DFT results

With r²SCAN+rVV10, we obtain for an adsorbed Mn monomer on W(110) stretched biaxially by 3% (remark: functionals disagree on its spin) an adatom–W bond length (shortest) at the most stable site of 2.60 Å, a perpendicular height over the clean surface's highest atom, in the most favorable site of 1.99 Å, a QTAIM (Bader) charge at the minimum-energy site of 0.27 e and a magnitude of the Hirshfeld atomic spin population N↑ − N↓ of the adatom at the minimum-energy site of 4.30 Bohr magnetons.